Calculated properties

According to DFT (r2SCAN), NaSr₂Pb₂B₃N₆ (space group Fmmm, #69) has an elastic Debye temperature of 363.1 K.

According to SevenNet-0 (machine-learned potential), AgCuGa₂Te₂Se₂ (space group C2, #5) has an elastic Debye temperature of 165.4 K.